{"compound": "the reaction CH2CH* → C2H2* + H* on Si-terminated TaSi2(10-12)", "method": "optB88-vdW//rev-vdW-DF2", "remark": "not checked against measurements", "ΔE of reaction with adsorbates at infinite separation [eV]": -0.08}